Computed values

SiO2/Si(001) interface, Si dangling bond (backed by three Si, a centre of the Pb family) near the interface, 0.9 Å into the Si from interface 1, total charge +1, reaction: Si-H + H on an anion → bare Si + H2 / r2SCAN + harmonic transition-state theory (remark: one path at one site in one model; the H2 is bound to the site; may include a change elsewhere in the stack; the reactants have a lower arrangement; only H's modes are counted; no tunnelling; the same calculation in HSE06 missed its lab check) / H/D KIE for the forward step at 125 °C: 5.0 / H/D KIE for the forward step at 400 °C: 2.8
gaseous InH2I⁻, doublet, anion of: dihydridoiodoindium / ωB97X-D3(BJ) / Hirshfeld charge of the indium atom: -0.09 e / Hirshfeld charge per H atom: -0.21 e / Hirshfeld charge of the iodine atom: -0.48 e / integrated spin density on the In atom (Hirshfeld partitioning): 0.76 / Hirshfeld spin population ρ_spin of each H: 0.08 / integrated spin density on the I atom (Hirshfeld partitioning): 0.08
two-atom system of uncharged Zr and Re in free space, lowest electronic state found, relative to the separated-atom limit / scalar-relativistic PBE0 (remark: not checked against measurements; lacks spin-orbit coupling, which matters here) / interaction energy at a separation of 1.1 Å: 131.1 eV / interaction energy at a separation of 1.2 Å: 77.97 eV / interaction energy at a separation of 1.3 Å: 45.14 eV / interaction energy at a separation of 1.4 Å: 24.77 eV / interaction energy at a separation of 1.5 Å: 12.30 eV / interaction energy at a separation of 1.6 Å: 4.908 eV
amorphous hydrogenated silicon nitride (SiN:H) with 20 atomic percent hydrogen (simulation cell Si44N62H26), reaction Si-N + H2S → Si-SH + H-N of one molecule with one Si-N bond, at one 1.77 Å bond picked as typical, with the attacked Si bonded to 1 H and 3 N, and the leaving N to 3 Si at angles of 106° and 126° to the bond, in the product / r2SCAN+rVV10 (remark: the glass is a bond-switching model; other bonds change too) / q_Bader(attacked Si): 2.88 e / Bader charge of the leaving nitrogen: -2.00 e / Bader charge q of the S from the incoming molecule: -0.54 e / q_Bader(transferred H): 0.46 e
gaseous SnH2(NH2)2, name: diamidodihydridotin / CCSD(T)//ωB97X-D3(BJ) (remark: not checked against measurements; the ion is at best metastable) / electron affinity (adiabatic): -0.25 eV / vertical electron detachment energy of the anion: 1.01 eV
bixbyite yttria, N_O center, energetically preferred configuration in each charge state / HSE06 (remark: the supercell may bias an open shell's anisotropy; not checked against measurements) / formation energy change ΔE_form of the defect in charge state 0 for a -1.5% hydrostatic change in cell volume: 41 meV / formation energy change ΔE_form of the defect in charge state 0 for a +1.5% hydrostatic change in cell volume: -40 meV / strain-induced change in formation energy of the defect in charge state 0, most favourable orientation, (001) biaxial strain of -2%: 1 meV / strain-induced change in formation energy of the defect in charge state 0, most favourable orientation, (001) biaxial strain of +2%: -79 meV / change in defect formation energy at -1% strain under uniaxial stress along [110] for charge state 0, most favorable orientation: -6 meV / change in defect formation energy at +1% strain under uniaxial stress along [110] for charge state 0, most favorable orientation: -31 meV
polar orthorhombic Hf0.5Zr0.5O2 (space group 29) with cation-site Y at 6.25% and compensating O vacancies on 1.56% of the O sublattice, (111) film, 0% biaxial strain, one Hf15Zr15Y2O63 SQS / LDA (remark: not checked against measurements) / ⟨ε^S⟩, static relative permittivity: 22.9 / out-of-plane static dielectric constant at fixed strain: 22.6 / orientationally averaged ε∞: 5.24 / εa at fixed strain (static, long axis): 19.9 / ε22(0), electronic plus ionic, at fixed strain: 24.5 / polar-axis (c) static dielectric constant, strain-clamped: 24.3
Hg solute atom in the Σ7 (321)/[-111] symmetric tilt GB in face-centred cubic Al, solute coverage of one atom per 1.19 nm² / r2SCAN (remark: not checked against measurements) / free surface segregation energy E_seg (bulk Al substitutional reference, as-cleaved solute site, exothermic negative): -1.09 eV